Task: estimate the r2SCAN meta-GGA result for NaTl2MoF6 (Fm-3m) (bands: r2scan).
Answer: frontier d-band width W 0.14 eV, t_max (frontier d bands) 0.013 eV and spread in frontier d-orbital energies ε_d 0.00 eV

Q: What does DFT (PBEsol) give for CrO5S (C2/c)?
A: The frontier d-band width W is 2.65 eV, the t_max (frontier d bands) is 0.531 eV and the spread in frontier d-orbital energies ε_d is 1.65 eV.